Simulation summary

We ran r2SCAN+rVV10 on trigonal Sr2In2S5 in P-3m1, trigonal and found that its lattice thermal conductivity in r2SCAN with dispersion forces at 300 K in the best direction is 7.1 W/(m K).